When Cs3Rh2H9 in P63/mmc, No. 194 is calculated with r2SCAN, the formation energy per atom is -0.35 eV/atom. When La3Cu2 in P4/mbm is calculated with r2SCAN, the density of electronic states at εF is 1.06 per eV per atom. When TiNb2Zn in P4/mmm, No. 123 is calculated with r2SCAN, the reflectivity for light of wavelength 450 nm is 56 %, the reflectivity for light of wavelength 550 nm is 57 %, the reflectivity for light of wavelength 633 nm is 58 % and the reflectivity for light of wavelength 650 nm is 59 %. We ran HSE06 on Rb2PuO3 in C2/m, No. 12 and found that its computed lowest direct bandgap is 2.82 eV.